Crystal; Functional; Remark; Result
amorphous Al2O3–SiO2–P2O5 (37.1 mol% Al2O3, 48.5 mol% SiO2, 14.4 mol% P2O5); r2SCAN+rVV10; a learned potential made the glass; mass per unit volume 2.55 g/cc
amorphous SiO2-Al2O3-MgO (molar ratio 83.6:5.8:10.6); r2SCAN+rVV10; a learned potential made the glass; "density (d) 2.380 g/cc; Young's modulus of elasticity 80.284 GPa; average coordination number of the cations 4.089; mean bond distance 1.683 Å; ΔE_f -2.984 eV per atom"